Computed values

## trigonal CaIr2O6 [P-31m]
HSE results
electron effective mass along the lightest direction: 8.3 mₑ
electron effective mass along the heaviest direction: 10 mₑ
density-of-states mass of conduction electrons: 12 mₑ
effective density of states in the conduction band at room temperature: 1e+21 cm⁻³
effective mass (holes): 3.7 mₑ
hole effective mass along the lightest direction: 3.1 mₑ